Calculated properties

the gas-phase dissociative electron attachment e⁻ + MoCl2(OEt) → MoCl(OEt)⁻ + Cl by PBE0-D3(BJ)//ωB97X-D3(BJ) (remark: not checked against measurements) -> thermodynamic threshold energy at 0 K 2.77 eV
gas-phase dissociative electron attachment e⁻ + GeMe2Et → GeMeEt + CH3⁻ by PBE0-D3(BJ)//ωB97X-D3(BJ) (remark: not checked against measurements) -> thermodynamic threshold energy at 0 K 2.20 eV
gas-phase ion-pair formation e⁻ + GeMe2Et → GeMeEt⁺ + CH3⁻ + e⁻ by PBE0-D3(BJ)//ωB97X-D3(BJ) (remark: not checked against measurements) -> thermodynamic threshold energy at 0 K 9.77 eV
gas-phase dissociative ionization e⁻ + AuMe(PH3) → AuMe + PH3⁺ + 2 e⁻ by PBE0-D3(BJ)//ωB97X-D3(BJ) (remark: not checked against measurements) -> thermodynamic threshold energy at 0 K 11.22 eV
Cl⁻ formation from gaseous PHCl by electron-induced ion-pair dissociation, leaving PH⁺ by PBE0-D3(BJ)//ωB97X-D3(BJ) (remark: not checked against measurements) -> thermodynamic threshold energy at 0 K 10.11 eV
the gas-phase dissociative electron attachment e⁻ + WO2Me → W(O)Me + O⁻ by B2GP-PLYP-D3(BJ)//ωB97X-D3(BJ) (remark: not checked against measurements) -> thermodynamic threshold energy at 0 K 6.28 eV
dissociation of an isolated TeHF molecule into TeF and H⁻ upon capture of a free electron by ωB97M-V//ωB97X-D3(BJ) (remark: not checked against measurements) -> thermodynamic threshold energy at 0 K 1.82 eV
gas-phase electron-impact dissociative ionization e + SnF(OH) → SnF⁺ + OH + 2e by PBE0-D3(BJ)//ωB97X-D3(BJ) (remark: not checked against measurements) -> thermodynamic threshold energy at 0 K 11.29 eV
gas-phase dissociative ionization e⁻ + SiMe2(SMe) → SiMe2⁺ + SMe + 2 e⁻ by B2GP-PLYP-D3(BJ)//ωB97X-D3(BJ) (remark: not checked against measurements) -> thermodynamic threshold energy at 0 K 10.37 eV
the gas-phase dissociative ionization e⁻ + ZrS → Zr⁺ + S + 2 e⁻ by ωB97M-V//ωB97X-D3(BJ) (remark: not checked against measurements; a ground state's spin is unsure; spin-contaminated; an atom's spin-orbit lowering may be too small) -> thermodynamic threshold energy at 0 K 12.01 eV
the gas-phase dissociative ionization e⁻ + PtF → Pt⁺ + F + 2 e⁻ by ωB97M-V//ωB97X-D3(BJ) (remark: not checked against measurements; includes a large, rough spin-orbit shift) -> thermodynamic threshold energy at 0 K 12.27 eV
OH⁻ formation from gaseous ZrCl(OH)2 by electron-induced ion-pair dissociation, leaving ZrCl(OH)⁺ by r2SCAN-D4//ωB97X-D3(BJ) (remark: not checked against measurements) -> thermodynamic threshold energy at 0 K 10.64 eV
gas-phase ion-pair formation e⁻ + Ni(EtCp)H → Ni(EtCp)⁺ + H⁻ + e⁻ by ωB97M-V//ωB97X-D3(BJ) (remark: not checked against measurements; a ground state's spin is unsure) -> thermodynamic threshold energy at 0 K 8.73 eV
the gas-phase dissociative ionization e⁻ + SnH3Me → SnH3 + CH3⁺ + 2 e⁻ by ωB97M-V//ωB97X-D3(BJ) (remark: not checked against measurements) -> thermodynamic threshold energy at 0 K 12.66 eV
gas-phase electron-impact dissociative ionization Si(CF3)4 + e⁻ → Si(CF3)3⁺ (rearranged) + CF3 + 2e⁻ by B2GP-PLYP-D3(BJ)//ωB97X-D3(BJ) (remark: not checked against measurements) -> thermodynamic threshold energy at 0 K 9.76 eV
dissociative electron attachment to gas-phase Mo(O)HCl yielding MoOCl⁻ + H by B2GP-PLYP-D3(BJ)//ωB97X-D3(BJ) (remark: not checked against measurements; a ground state's spin is unsure) -> thermodynamic threshold energy at 0 K 1.43 eV
the gas-phase ion-pair formation e⁻ + ZrFCl3 → ZrCl3⁺ + F⁻ + e⁻ by B2GP-PLYP-D3(BJ)//ωB97X-D3(BJ) (remark: not checked against measurements) -> thermodynamic threshold energy at 0 K 10.97 eV
the gas-phase dissociative electron attachment e⁻ + TeCl(NMe2) → Te(NMe2) + Cl⁻ by B2GP-PLYP-D3(BJ)//ωB97X-D3(BJ) (remark: not checked against measurements) -> thermodynamic threshold energy at 0 K -0.83 eV
O⁻ formation from gaseous SO(OH)2 by electron-induced ion-pair dissociation, leaving S(OH)2⁺, parent molecule: sulfurous acid by ωB97M-V//ωB97X-D3(BJ) (remark: not checked against measurements) -> thermodynamic threshold energy at 0 K 12.24 eV
the gas-phase dissociative electron attachment e⁻ + TaCl4(O2CH) → TaCl3(O2CH)⁻ + Cl by r2SCAN-D4//ωB97X-D3(BJ) (remark: not checked against measurements; a ground state's spin is unsure) -> thermodynamic threshold energy at 0 K 2.40 eV
gas-phase electron-impact dissociative ionization e + ZrCl3(OSiH3) → ZrCl3⁺ + SiH3O + 2e by r2SCAN-D4//ωB97X-D3(BJ) (remark: not checked against measurements) -> thermodynamic threshold energy at 0 K 13.31 eV
S⁻ formation from gaseous SeS2 by electron-induced ion-pair dissociation, leaving SeS⁺ by CCSD(T)//ωB97X-D3(BJ) (remark: not checked against measurements) -> thermodynamic threshold energy at 0 K 9.33 eV
NH2⁻ formation from gaseous Ge(NH2)4 by electron-induced ion-pair dissociation, leaving Ge(NH2)3⁺ by CCSD(T)//ωB97X-D3(BJ) (remark: not checked against measurements) -> thermodynamic threshold energy at 0 K 9.15 eV
electron-induced heterolytic cleavage of gas-phase Hf(NH2) into the Hf cation and the NH2 anion by B2GP-PLYP-D3(BJ)//ωB97X-D3(BJ) (remark: not checked against measurements; an atom's spin-orbit lowering may be too small) -> thermodynamic threshold energy at 0 K 10.27 eV